DFT results

* tetragonal CaGeN₂ (P4₁2₁2): r2SCAN, for one domain at 0 K abs(d_33) 0.0 pC/N
* CaSiN2 (Pna21): r2SCAN, for one domain at 0 K abs(d_33) 7.1 pC/N